With r2SCAN, we obtain for the (110) surface of Nb-W-Mo compound Nb2WMo in #216 (film thickness 4.5 Å) a surface energy per unit area of 2.7 J/m².

With v2-sregTM, we obtain for Be substituting for Pt in L12 Pt3Sn in Pm-3m (16.7% Be) a density of states within about 0.4 eV of the Fermi energy of 0.444 states/eV per atom.

With r2SCAN, we obtain for the (110) surface of Li2O in Fm-3m (11.3 Å film) a surface energy per unit area of 1.1 J/m².

Calculations on a Hf_Sc center in La-Sc-Ti-Ir compound LaScTiIr2 in #119 (substitution level 1/5) with AM05 (remark: doubtful: it includes the strain energy of another functional's geometry) yield a substitution energy E_sub of -0.1 eV.

With HSE06, we obtain for Cu substituting for Cd in Pb5CdS6 in P-3m1 (1 in 4) a calculated largest energy gap near the Fermi level of 0.794 eV and a calculated HOMO-LUMO gap of 0.000 eV.

With rev-vdW-DF2, we obtain for the (001) surface of YScN2 (yttrium scandium nitride) in #141 (film thickness 11.6 Å) (remark: doubtful: it includes the strain energy of another functional's geometry) a surface energy per unit area of 1.3 J/m².

With PET-OMat-S (machine-learned potential), we obtain for the Pt-Ni-Cu compound Pt2NiCu3 in #12 (remark: without LO-TO splitting) an ω_max(Γ) of 247 1/cm.

Calculations on the K-Pt compound K2Pt in #225 with evGW0@r2SCAN yield a calculated minimum direct band gap of 2.493 eV.

Calculations on an Au_Ir center in Zr-Ir-Zn compound ZrIr2Zn in #225 (substitution level 1/16) with PBEsol yield a substitution energy E_sub of 1.0 eV.

Calculations on a sheet of 2H-WTe2 in P63/mmc (2 layers) with r2SCAN+rVV10 yield a calculated minimum direct band gap of 1.116 eV.

Calculations on the Co-Cu-Al compound Co5Cu3Al2 in #6 with LDA yield a calculated Eg of 0.0 eV.

Calculations on the (001) surface of Sn-Hg-Bi compound Sn2HgBi2 in #2 (film thickness 11.5 Å) with optB86b-vdW yield a density of states within about 0.2 eV of the Fermi energy of 0.575 states/eV per atom.

With r2SCAN, we obtain for Mg2Nb16C9 in Cm (far pair) a unit-cell edge length a of 11.26 Å, a b of 9.418 Å, a cell length c of 7.411 Å and a minimum Mg–Mg separation of 4.992 Å.

Experimentally, RuO2 (P42/mnm) has a formation enthalpy of -72.8 kcal/mol (298 K). With HSE06, we obtain for RuO2 (ruthenium oxide) in #12 (remark: doubtful: it includes the strain energy of another functional's geometry) a ΔEf of -0.9 eV atom⁻¹.

With PET-MAD-S 1.6 (machine-learned potential), we obtain for the Au-Ga-Sn compound Au5Ga2Sn2 in #2 a bulk elastic modulus of 81 GPa.

With PBEsol, we obtain for Zr substituting for Ta in LiBa3Ta2O9 in P-3m1 (1 in 6) a substitution energy E_sub of 1.8 eV.